Computed values

When orthorhombic AuCa2N in Cmcm, no. 63 is calculated with DFT-r2SCAN, the vibrational free energy (50 K) is 37 meV/atom, the vibrational free energy (100 K) is 32 meV/atom, the vibrational free energy (200 K) is 12 meV/atom, the vibrational free energy (298 K) is -18 meV/atom, the vibrational free energy (600 K) is -150 meV/atom and the vibrational free energy (1000 K) is -385 meV/atom.

We ran DFT-r2SCAN on Pt$_{2}$Te (platinum telluride) in P6$_{3}$/mmc and found that its nearest neighbours (Pt–Te) is 2.69 Å.